crystal	system	theory	remark	result
*SiH3CH3 decomposition to *CH3 + *SiH3 over the Si-terminated (10-12) facet of TaSi2 already covered by 7.9 Br adatoms per nm²	periodic surface cell of 1.53 square nanometres	RPBE//rev-vdW-DF2	not checked against measurements; the surface itself rearranges; an adsorbed state may be short-lived; the layer has a lower arrangement that the search missed; may include a further rebuilding of the surface	ΔE of reaction with adsorbates at infinite separation 2.63 eV
the reaction SiHI* → SiI* + H* on Si/Ti-terminated C54-TiSi2(131) (axes a < b < c)	-	RPBE//rev-vdW-DF2	not checked against measurements	ΔE of reaction with adsorbates at infinite separation -0.02 eV
H2_ads → 2 H_ads on Ir(111) (preadsorbed Cp, 2.5 nm⁻²)	periodic surface cell of 1.61 square nanometres	optB88-vdW//rev-vdW-DF2	not checked against measurements	ΔE of reaction with adsorbates at infinite separation -0.73 eV
(2×1) Ge(100) with one hydrogen atom chemisorbed on each atom of the surface dimers	etch step (*Ge)GeH3 + *Ge-H → *Ge + *Ge + GeH4(g) (GeH4 leaving, with a neighbour's H; once the site has reacted with 2 H2), lateral cell size: 1.28 nm²	HSE06-D3(BJ)//r²SCAN+rVV10	not checked against measurements; the atom is taken from another neighbour than the equation's	reaction energy (to the separated products, at the best site found) 1.49 eV
the reaction Al(C2H5)2(acac)* → Al(C2H5)2* + acac* on Al-terminated NiAl(100)	acac: acetylacetonate	RPBE//rev-vdW-DF2	this method puts whole depositions too far uphill	ΔE of reaction with adsorbates at infinite separation 0.04 eV
CH3CHCH(ads) → CH2CHCH(ads) + H(ads) on the Rh(100) surface	-	optB88-vdW//rev-vdW-DF2	not checked against measurements	ΔE of reaction with adsorbates at infinite separation -0.33 eV
(2×1)-reconstructed Si0.5Ge0.5(100) surface with each dimer atom terminated by one chlorine atom	etch step (*Ge)(*Si)(*SiCl)GeCl + H(g) → (*Si)(*SiCl)GeHCl + *Ge• (H• breaking the Ge-Ge back bond), at a site with one Ge that starts bonded to Cl at 2.16, Si at 2.40, Si at 2.47 and Ge at 2.44 Å, whose 2.44 Å bond breaks, 1.22 nm² cell	HSE06-D3(BJ)//r²SCAN+rVV10 with a ωB97M-V cluster correction	not checked against measurements; one random arrangement of the alloy	relative energy of the product (separated reactants = 0) -0.89 eV
otherwise adsorbate-free GaAs(110) surface	reaction PH2* + H* → PH* + H2(g) (elimination from an adsorbed fragment; the group's H leaves with the other site's H, and its P atom bonds to that site) at two bonded surface atoms (Ga-PH2 and As-H), 1.35 nm² simulation cell	ωB97M-V//r²SCAN+rVV10	not checked against measurements	E_rxn to fully separated products 0.93 eV; surface reaction energy excluding product desorption 0.84 eV; desorption energy E_des (gaseous product) 0.09 eV
step SiH2I2* → SiH2I* + I* on I-precovered CoSi(100) (Co/Si termination, 5.1 I nm⁻²)	periodic surface cell of 1.17 square nanometres	r²SCAN+rVV10//rev-vdW-DF2	not checked against measurements; it may split as it lands; the layer rearranges into a higher form than its reference, and a lower one may exist; the search may have missed a lower arrangement of the layer; the slab's lower magnetic state isn't used	ΔE of reaction with adsorbates at infinite separation 0.78 eV
low-density amorphous form of SiO2	reaction Si-O + NH3 → Si-NH2 + H-O of one molecule with one Si-O bond, representative scissile bond of 1.61 Å, attacked Si center 4-fold coordinated by O, departing O 2-fold by Si with a bond angle of 146°	rev-vdW-DF2 on r²SCAN+rVV10 geometries	the same calculation in r2SCAN+rVV10 missed its lab check on reaction energies; the glass is a bond-switching model	net reaction energy E_rxn (reference: molecule in vacuum and empty glass matrix, negative values favorable) 0.87 eV
H abstraction from CH3CH2OH* forming CH3CH2O* and H* on Ru(0001) functionalized with 2.5 acac per nm²	1.59 nm² cell, acac: acetylacetonate	rev-vdW-DF2	not checked against measurements; an adsorbed state may be short-lived	ΔE of reaction with adsorbates at infinite separation -0.39 eV
fully H-passivated 4H-SiC(000-1) surface, with one H bonded to every outermost C atom	etch step (*Si)3CH + I(g) → (*Si)3C• + HI(g) (I• taking H), in-plane supercell area: 0.98 nm2	rev-vdW-DF2//r²SCAN+rVV10	not checked against measurements; on the hexagonally stacked one of this polytype's two terraces; without the halogen atom's spin-orbit coupling	ΔE (separated reactants → separated products) 0.96 eV
the reaction SiFI3* → SiFI2* + I* on Si-terminated ZrSi2(021) (axes c < a < b)	-	optB88-vdW//rev-vdW-DF2	not checked against measurements	ΔE of reaction with adsorbates at infinite separation -1.62 eV
the reaction SiHCl3* → SiHCl2* + Cl* on Ni-terminated δ-Ni2Si(100) (axes b < a < c) precovered with 22.9 Ni per nm²	1.05 nm² cell	rev-vdW-DF2	not checked against measurements; an adsorbed state may be short-lived; it may split as it lands	ΔE of reaction with adsorbates at infinite separation -2.22 eV
glassy InGaZnO4	reaction Ga-O + NH3 → Ga-NH2 + H-O of one molecule with one Ga-O bond, one typical bond, r(Ga–O) = 1.84 Å, CN(attacked Ga) = 4 O, CN(leaving O) = 2 Ga + 1 Zn, θ at O = 118°, 122° relative to the bond	r²SCAN+rVV10	this method missed its lab check on reaction energies; a learned potential made the glass; other bonds change too; the search is unsure in glasses with a metal; the attacked bond doesn't fully break	net reaction energy E_rxn (reference: molecule in vacuum and empty glass matrix, negative values favorable) 2.00 eV
the reaction AlH2(iPr-amd)* → AlH2* + iPr-amd* on Al/Cu-terminated η2-CuAl(001) (axes b < c < a)	iPr-amd: N,N'-diisopropylacetamidinate	RPBE//rev-vdW-DF2	this method puts whole depositions too far uphill	ΔE of reaction with adsorbates at infinite separation -0.07 eV
the reaction SiHCl3* → SiHCl2* + Cl* on Si-terminated tetragonal WSi2(112) precovered with 6.4 Br per nm²	1.24 nm² cell	r²SCAN+rVV10//rev-vdW-DF2	not checked against measurements; the surface itself rearranges; the layer rearranges into a higher form than its reference, and a lower one may exist; the layer has a lower arrangement that the search missed	ΔE of reaction with adsorbates at infinite separation 0.28 eV
decomposition of SiH2I2* to SiH2I* + I* over Ni/Si-terminated NiSi(111) in the presence of coadsorbed CO (8.6 nm⁻²)	periodic surface cell of 1.16 square nanometres	RPBE//rev-vdW-DF2	not checked against measurements; the surface itself rearranges; it may split as it lands; the layer rearranges into a higher form than its reference, and a lower one may exist	ΔE of reaction with adsorbates at infinite separation 0.24 eV
CH3N(C)CHCHO(ads) → CH3N(C)CHCO(ads) + H(ads) on the Co(0001) surface	-	rev-vdW-DF2	not checked against measurements	ΔE of reaction with adsorbates at infinite separation -0.15 eV
glassy LaAlO3	reaction Al-O + H2S → Al-SH + H-O of one molecule with one Al-O bond, one typical bond, r(Al–O) = 1.76 Å, CN(attacked Al) = 4 O, CN(leaving O) = 2 Al + 1 La, θ at O = 120°, 134° relative to the bond	rev-vdW-DF2 on r²SCAN+rVV10 geometries	the same calculation in r2SCAN+rVV10 missed its lab check on reaction energies; a learned potential made the glass; other bonds change too; the search is unsure in glasses with a metal; the molecule falls apart with no barrier; the attacked bond doesn't fully break	net reaction energy E_rxn (reference: molecule in vacuum and empty glass matrix, negative values favorable) 2.00 eV
clean (10-10) facet of wurtzite-phase ZnO	reaction SiCl3* → SiCl2* + Cl* (further dissociation; following Si2Cl6 → SiCl3* + SiCl3*; the grafted Si is bonded to one O of the surface; SiCl3 = trichlorosilyl), 1.34 nm² simulation cell	r²SCAN+rVV10	not checked against measurements	reaction energy -0.72 eV
glassy GeS2	reaction Ge-S + H2S → Ge-SH + H-S of one molecule with one Ge-S bond, representative scissile bond of 2.22 Å, attacked Ge center 4-fold coordinated by S, departing S 2-fold by Ge with a bond angle of 106°	r²SCAN on r²SCAN+rVV10 geometries	the same calculation in r2SCAN+rVV10 missed its lab check on reaction energies; a learned potential made the glass	net reaction energy E_rxn (reference: molecule in vacuum and empty glass matrix, negative values favorable) 0.48 eV
the reaction CH3CHI* → CH2CHI* + H* on Pt(111)	-	RPBE//rev-vdW-DF2	not checked against measurements	ΔE of reaction with adsorbates at infinite separation 0.21 eV
otherwise clean GaN(10-10)	reaction SiH3* → SiH2* + H* (decomposition of an adsorbed fragment; the group's H moves to a surface Ga atom that is three or more bonds from its site, and its Si atom bonds to a surface N atom that is two bonds from its site) at two bonded surface atoms (Ga-H and N-SiH3), 1.32 nm² cell	RPBE//r²SCAN+rVV10	not checked against measurements	reaction energy 0.59 eV; ΔE to the best-site product found -0.56 eV
Si(111), with one H on each top Si atom	etch step (*Si)3Si• + ClF3(g) → (*Si)3SiF + ClF2(g) (the dangling bond taking F from ClF3), 1.15 nm² cell	HSE06-D3(BJ)//r²SCAN+rVV10 with a ωB97M-V cluster correction	not checked against measurements; a structure isn't fully relaxed; other bonds change too	ΔE_rxn with reactants and products at infinite separation -3.77 eV
the reaction SiH2Cl2* → SiH2Cl* + Cl* on Si-terminated Mo3Si(110) precovered with 3.7 PF3 per nm²	1.35 nm² cell	optB88-vdW//rev-vdW-DF2	not checked against measurements; the layer rearranges into a higher form than its reference, and a lower one may exist; an adsorbed state may be short-lived	ΔE of reaction with adsorbates at infinite separation -0.24 eV
the reaction Ti(CH3NCH2)(N(CH3)2)2(Cp)* → Ti(N(CH3)2)2(Cp)* + CH3NCH2* on Si-terminated TiSi(210) (axes b < c < a)	-	rev-vdW-DF2	this method puts whole depositions too far uphill	ΔE of reaction with adsorbates at infinite separation -1.40 eV
SiH3Cl(a) → SiH2Cl(a) + H(a) on Si-terminated NiSi2(111) predosed to a coverage of 9.5 Cl atoms/nm²	periodic surface cell of 1.15 square nanometres	optB88-vdW//rev-vdW-DF2	not checked against measurements; the surface itself rearranges; the layer rearranges into a higher form than its reference, and a lower one may exist	ΔE of reaction with adsorbates at infinite separation 0.71 eV
NH3* dissociation to NH2* and H* on the Mo(110) surface with 2.3 preadsorbed EtCp ligands per nm²	periodic surface cell of 1.75 square nanometres	rev-vdW-DF2	not checked against measurements	ΔE of reaction with adsorbates at infinite separation -1.13 eV
reaction cyclo[CH(SiI3)CHCHCHCH]* → cyclo[CH(SiI2)CHCHCHCH]* + I* on Si-terminated Mo5Si3(110)	-	r²SCAN+rVV10//rev-vdW-DF2	not checked against measurements	ΔE of reaction with adsorbates at infinite separation -1.82 eV
reaction HfCpCl2* → HfCpCl* + Cl* on Si-terminated HfSi(210) (axes b < c < a)	-	r²SCAN+rVV10//rev-vdW-DF2	this method puts whole depositions too far uphill	ΔE of reaction with adsorbates at infinite separation 0.49 eV
reaction Hf(CH3)Cp2* → Hf(CH3)(Cp)* + (Cp)* on Hf/N-terminated HfN(100)	-	RPBE//rev-vdW-DF2	this method puts whole depositions too far uphill	ΔE of reaction with adsorbates at infinite separation -0.89 eV